According to r²SCAN, the (010) face of orthorhombic Ca2O4Zr (Pbam, no. 55) (terminated by O over Ca) has an outward relaxation of surface O atoms relative to the slab center of -0.13 angstrom.
At the r²SCAN level, the (100) face of orthorhombic AgSeTl (Pnma, no. 62) (terminated by half a layer of Tl over AgSe, AgSe and 2 Tl) shows an outward relaxation of surface Tl atoms relative to the slab center of -0.24 angstrom.
According to r²SCAN, the (10-17) surface of MgHfN2 (R-3m) (ending in half a plane of Mg over N) has an outward relaxation of surface Mg atoms relative to the slab center of -0.10 angstrom.
According to r2SCAN+rVV10, the (10-11) face of trigonal Bi2CaMg2 (P-3m1, no. 164) (terminated by Mg over Bi) has an outward relaxation of surface Mg atoms relative to the slab center of -0.36 angstrom.
At the r²SCAN level, the (001) face of monoclinic Ag5BiO4 (P21/c, no. 14) (terminated by Ag over O) shows an outward relaxation of surface Ag atoms relative to the slab center of -0.63 angstrom.
At the r²SCAN level, the (110) face of orthorhombic LaPd (Cmcm, no. 63) (terminated by La over Pd) shows an outward relaxation of surface La atoms relative to the slab center of -0.16 angstrom.
At the r²SCAN level, the (201) face of tetragonal Cu2InTm2 (P4/mbm, no. 127) (terminated by Cu over Tm) shows an outward relaxation of surface Cu atoms relative to the slab center of -0.21 angstrom.
At the r2SCAN+rVV10 level, the (001) face of triclinic H10Mn3N4O2S8Sb4 (P-1, no. 2) (terminated by Sb over S, S, Sb and S) shows an outward relaxation of surface Sb atoms relative to the slab center of -0.18 angstrom.